DFT results

| formula | case | theory | remark | pre-modification mean ICOHP of the back bonds to N that survive, at surface Si that becomes bonded to 1 added F [eV] | final-state average ICOHP of the unbroken back bonds to N of surface Si atoms having 1 added F neighbors [eV] |
|---|---|---|---|---|---|
| reconstructed, initially bare β-Si$_3$N$_4$(0001) surface with 4.7 HF/nm² adsorbed | periodic surface cell, 1.50 nm² in area | r2SCAN+rVV10 | a rebuilt layer, which a real surface needn't reach; from a provisional projection | -8.42 | -8.31 |